Q: What does HISS give for a near-interface hydrogen interstitial in a-Al2O3/ML-MoS2 (6.5 Å into the amorphous Al2O3 from interface 1, bonded to 1 O at charge +1, bonded to 2 Al at charge -1, Fermi level at the VBM of monolayer MoS2, against H2 molecules) (remark: one site in one model; its depth differs with its charge; not checked against measurements)?
A: The formation energy, charge state -1 is 2.84 eV.

Q: What does HSE06//r2SCAN+rVV10 give for the reaction H(surface) + 1/2 I2(g) → I(surface) + 1/2 H2(g) on silicon (110), monolayer hydrogen-terminated (one H per top Si atom), after 7.2 H per nm² are replaced by iodine (A = 1.25 nm² per surface cell) (remark: r2SCAN+rVV10 missed its lab check on metals; a rebuilt layer, which a real surface needn't reach)?
A: The ΔEr averaged over coverage from 0 to this value is -0.45 eV.

Task: estimate the r2SCAN+rVV10 with HSE06 band edges result for a Pd-on-Hf substitution (PdHf) in CdI2-type hafnium disulfide (remark: a further charge may be stable; a charge may not be stable; a lower state may be missing).
Answer: lowest thermodynamically stable charge state -2 e

Task: estimate the r2SCAN+rVV10 result for the reaction HCl(g) → HCl(surface, split or whole) on 4H-SiC(000-1), with one H on each top C atom, after adsorbing 2.0 HCl per nm² (0.98 nm² cell) (remark: this method missed its lab check on metals; a rebuilt layer, which a real surface needn't reach; on the hexagonally stacked one of this polytype's two terraces).
Answer: ΔEr averaged over coverage from 0 to this value -0.48 eV and ΔEr averaged over the coverage interval starting at 1.0 nm⁻² and ending at this coverage -0.42 eV

Q: What does CCSD(T)//ωB97X-D3(BJ) give for the gas-phase ion-pair formation e⁻ + SiH(NMe2)3 → Si(NMe2)3⁺ + H⁻ + e⁻ (remark: not checked against measurements)?
A: The 0 K thermochemical limit for the reaction is 8.12 eV.

Task: estimate the r2SCAN+rVV10 result for the reaction Si-Si + HBr → Si-Br + H-Si of one molecule with one Si-Si bond in Si40O70 model of amorphous SiOₓ with x = 1.75 (at one 2.3 Å bond picked for a low product, with the attacked Si bonded to 3 O and 1 Si, and the leaving Si to 3 O and 1 Si at angles of 110°, 110° and 111° to the bond, with the molecule beside it, before it reacts) (remark: the glass is a bond-switching model).
Answer: Si(attacked)–Si(leaving) distance 2.29 Å, r(Si_attacked–Br_molecule) 3.17 Å, internuclear distance r from the transferred H to the Br of the attacking molecule 1.43 Å and Si(leaving)–H(transferred) distance 4.69 Å

Q: What does PBEsol ΔSCF on r2SCAN+rVV10 geometries give for a surface O atom (bonded to 2 Al, and to Al of the adsorbate; accepting an H bond from O; level with the adsorbate-free surface's top heavy atom) beside the adsorbed product of the step O-AlMe(OiPr)* + O3 → O-AlMe(OCMe2-OOOH)* (earlier: AlMe2(OiPr) monomer binds at O-H and loses Me as CH4) on hydroxylated α-Al2O3(0001), with 15.3 bridging OH per nm² (coverage 0.73 per nm²) (remark: its lab check passed, but had no case like this; the product may have lower forms)?
A: The EB(O 1s) (adsorbate-free surface E_vac = 0, calibrated to one experimental line) is 534.05 eV and the O 1s core-level shift with respect to the substrate line is -0.29 eV.

Q: What does r2SCAN give for Mn substituting for Si at the (103)[010] symmetric tilt grain boundary in C11b MoSi2 (most stable site, one solute atom per 0.99 nm²)?
A: The d_min(Mn-Si) at the Mn solute is 2.57 Å, the d_min(Mn-Mo) at the Mn solute is 2.64 Å, the Bader partial charge of the Mn impurity atom is 0.52 e, the m_Hirshfeld of the Mn solute is 3.42 Bohr magnetons and the site volume of the Mn solute from Voronoi tessellation is 13.7 Å3.

Q: What does r2SCAN + harmonic transition-state theory give for DB_As (back bonds to 2 Ga + 1 Al) near the Al2O3/GaAs interface on the As-terminated (001) face of GaAs (1.0 Å into the GaAs from interface 2, the lower As-terminated (001) face of GaAs against Al2O3, total charge 0, reaction: As-H → bare As + H on a nearby anion) (remark: one path at one site in one model; only H's modes are counted; no tunnelling; not checked against measurements)?
A: The kH/kD for the forward reaction at 125 °C is 1.9, the kH/kD for the forward reaction at 400 °C is 1.7, the KIE (kH/kD) of the reverse reaction at 125 °C is 4.4 and the KIE (kH/kD) of the reverse reaction at 400 °C is 2.5.

Q: What does DD-PBE0 on HSE06 geometries give for a S–vacancy defect pair (SO–VO) in monoclinic hafnium oxide (P21/c, no. 14) (charge +1, spin 1/2, on the O site with 3 Hf at a mean 2.08 Å and the O site with 3 Hf at a mean 2.08 Å, about C1 symmetry, nucleus: Hf with 7 O at 2.04 to 2.24 Å, 3.89 Å from the atom with the most spin)?
A: The spin density integrated over the atom's Voronoi cell is 0.006 electrons.

Task: estimate the optB88-vdW//rev-vdW-DF2 result for PtF4* → PtF3* + F* on Pt(111) (remark: this method puts whole depositions too far uphill).
Answer: energy of reaction with all species adsorbed separately 0.05 eV

Q: What does r2SCAN-D4/SMD//B3LYP-D4 with no outer waters give for the aqueous conversion of [Ce(C2H3O2)(OH)(H2O)6]²⁺ (tricapped trigonal prismatic, singlet, ligand bound by 2 carboxyl O) to [Ce(C2H3O2)(OH)(H2O)5]²⁺ (dodecahedral, singlet, ligand bound by 2 carboxyl O) (balanced by liquid water; ligand, in any protonation state: acetate) (remark: not checked against measurements)?
A: The standard-state Gibbs free energy change (25 °C) is -1.7 kJ mol⁻¹.

Q: What does PBE0-D3(BJ)/SMD//B3LYP-D4 give for the aqueous cleavage of the Ga-O bond of GaF2(H2O)-OGa(OH)2(H2O) (a cluster model of Ga2O3) by H2O2 (keeping its O-O bond) (3 further explicit waters, etchant at 1 mol/L, a path on which the metal first binds the new group) (remark: this method missed its lab check; the metal has fewer neighbors than in many solids, so may react far more easily than its film; the metal may hold too few waters; ωB97M-V's barriers on metals are below measured ones; forms with a further bridge, which can be much lower, were left out)?
A: The log10 k (Eyring, per bond, k in s⁻¹, 25 °C, 1 M etchant) is 4.8.

Task: estimate the PBEsol on HSE06 geometries result for an Au-on-Ge substitution (AuGe) in argutite (germanium dioxide) (charge -1, spin 1, about D2h symmetry, nucleus: Ge with 6 O at 1.81 to 1.92 Å, 3.47 Å from the atom with the most spin, mean of 4 alike).
Answer: ⁷³Ge quadrupolar coupling constant 28.4 MHz and spin density integrated over the atom's Voronoi cell 0.007 electrons

Task: estimate the HSE06 on r2SCAN geometries result for O substituting for P at the P-core Lomer edge dislocation in gallium phosphide (GaP) (F-43m, no. 216) (Burgers vector 1/2⟨110⟩, line along ⟨110⟩, glide plane (001), core structure: 5/7 ring, one defect per 15.4 Å of line) (remark: the same calculation in r2SCAN missed its lab check in Si; includes the potential of a charged line, which depends on the cell; the crystal between the cell's cores is strongly sheared).
Answer: Eb to the dislocation (Eb > 0 attractive), EF − E_VBM = 0.37 eV 1.43 eV and Eb to the dislocation (Eb > 0 attractive), EF − E_VBM = 1.59 eV 2.19 eV

Q: What does HSE06 give for a vanadium-on-Ga substitution in β-gallium oxide (C2/m, no. 12) (most stable configuration of each charge state) (remark: its two charges lie on unlike sites or axes; not checked against measurements)?
A: The transition level ε(2+/+) measured from the VBM is 1.81 eV, the pressure derivative of the (+2/+1) level position above the valence-band maximum is -20 meV/GPa and the linear pressure coefficient of E_CBM − ε(+2/+1) is 66 meV/GPa.